Computed values

At the ωB97M-V/C-PCM//B3LYP-D4 level, aqueous-phase Si–H bond breaking induced by the HF₂⁻ ion in the Si native-oxide model cluster Si(OSiH₃)₂(SiH₃)–H (3 additional explicit H₂O, etchant at 1 mol L⁻¹, associative reaction path) (remark: this method missed its lab check; the change with temperature is unreliable; a lower path may exist) shows a log10 of the pseudo-first-order Eyring rate constant per bond in s⁻¹ at 80 °C and 1 mol/L etchant of -4.0.
At the DLPNO-CCSD(T)/CBS//B3LYP-D4 plus ωB97M-V/SMD solvation level, the aqueous reaction of [B(OH)₂F-F]⁻ with H2O, aided by HF, that breaks the B–F bond (extra explicit H2O: 3, etchant: 1 mol/L, mechanism: dissociative) (remark: this method missed its lab check; the change with temperature is unreliable) shows a log10 of the pseudo-first-order Eyring rate constant per bond in s⁻¹ at 80 °C and 1 mol/L etchant of 0.9.